Computed values

Compound  Symmetry  Case  Theory  Remark  Oxygen 1s initial-state core-level shift (CLS) in binding energy with respect to the pristine crystal, for the one atom with the lower value among 2 inequivalent types 2.2 Å from the center of the defect [eV]  O 1s BE(defective) − BE(pristine), initial state only, single atom, higher-valued of 2 kinds of site at 2.2 Å from the defect centre [eV]  Initial-state ΔBE(O 1s) vs. defect-free crystal (single atom at r = 2.4 Å from defect center) [eV]  Initial-state ΔBE(O 1s) vs. defect-free crystal (single atom at r = 2.6 Å from defect center) [eV]  Initial-state ΔBE(O 1s) vs. defect-free crystal (single atom at r = 3.0 Å from defect center) [eV]  Initial-state ΔBE(O 1s) vs. defect-free crystal (single atom at r = 3.2 Å from defect center) [eV]
monoclinic HfO2  P21/c  complex formed by a La atom occupying a Hf lattice site and a F atom occupying an O lattice site, defect charge 0, O site with CN = 3, host d(O–Hf) = 2.04–2.14 Å  r²SCAN  such values missed their lab check  -0.20  -0.12  -0.38  -0.13  0.08  0.03